- hydroxylated monoclinic HfO₂(1̄11) slab with a terminal OH density of 2.3 nm⁻² and a bridging OH density of 2.3 nm⁻², Mo(CO)6 adsorbed, A = 1.31 nm² per cell: transition-state theory on ωB97M-V//r2SCAN+rVV10 (remark: not checked against measurements) Arrhenius desorption activation energy of the intact molecule at 250 °C 0.84 eV, log10 of the first-order rate constant for molecular desorption in s⁻¹ at 150 °C 7.5, log10 of the first-order rate constant for molecular desorption in s⁻¹ at 250 °C 9.4, log10 of the first-order rate constant for molecular desorption in s⁻¹ at 350 °C 10.7, log10 of the first-order rate constant for molecular desorption in s⁻¹ at 450 °C 11.6
- β-Si3N4(0001) with 6.0 OH and 6.0 NH per nm², carrying the product of O-H* + RuCpEt(CO)2 → O-Ru(C5H5)(CO)2* + C2H6, H2 adsorbed, A = 1.50 nm² per cell: transition-state theory on HSE06-D3(BJ)//r2SCAN+rVV10 (remark: not checked against measurements; the slab has a lower form) Arrhenius desorption activation energy of the intact molecule at 250 °C 0.00 eV, log10 of the first-order rate constant for molecular desorption in s⁻¹ at 150 °C 12.8, log10 of the first-order rate constant for molecular desorption in s⁻¹ at 250 °C 12.8, log10 of the first-order rate constant for molecular desorption in s⁻¹ at 350 °C 12.8, log10 of the first-order rate constant for molecular desorption in s⁻¹ at 450 °C 12.8
- adsorbate-free amorphous Al₂O₃, HfCl4 adsorbed on a full inhibitor layer of aniline (bound by aniline → C6H6N* + H*; 2.7 per nm²), less one molecule per cell,, A = 1.11 nm² per cell: transition-state theory on HSE06-D3(BJ)//r2SCAN+rVV10 (remark: not checked against measurements; one patch of a glass that a learned potential made; with estimated vibrations) Arrhenius desorption activation energy of the intact molecule at 250 °C 2.04 eV, log10 of the first-order rate constant for molecular desorption in s⁻¹ at 150 °C -6.3, log10 of the first-order rate constant for molecular desorption in s⁻¹ at 250 °C -1.6, log10 of the first-order rate constant for molecular desorption in s⁻¹ at 350 °C 1.5
- clean TiN(100), (ethylcyclopentadienyl)(pyrrolyl)ruthenium adsorbed on a full inhibitor layer of bis(dimethylamino)dimethylsilane (bound by SiMe2(NMe2)2 → SiC4H12N* + C2H6N*; 1.1 per nm²), less one molecule per cell,, A = 1.78 nm² per cell: transition-state theory on r2SCAN+rVV10 (remark: not checked against measurements; with estimated vibrations) Arrhenius desorption activation energy of the intact molecule at 250 °C 2.69 eV, log10(A_des / s⁻¹) for molecular desorption at 250 °C 17.9, log10 of the first-order rate constant for molecular desorption in s⁻¹ at 150 °C -14.1, log10 of the first-order rate constant for molecular desorption in s⁻¹ at 250 °C -8.0, log10 of the first-order rate constant for molecular desorption in s⁻¹ at 350 °C -3.8